[TM] orthorhombic iron nickel zinc carbide (Fe3Ni3Zn2C2) [Fmmm] (remark: doubtful: it includes the strain energy of another functional's geometry): Fe3ZnC–Ni3ZnC mixing energy (Pm-3m endmembers as reference) = -1.389 meV per atom